Calculated properties

Co$_3$Pd$_2$ (space group P4/mmm) | PBEsol+SOC | DOS near E$_F$ (about ±0.2 eV): 1.209 states/eV per atom | highest spin moment of any atom: 1.905 Bohr magnetons | largest absolute orbital contribution to an atom's magnetic moment: 0.116 Bohr magnetons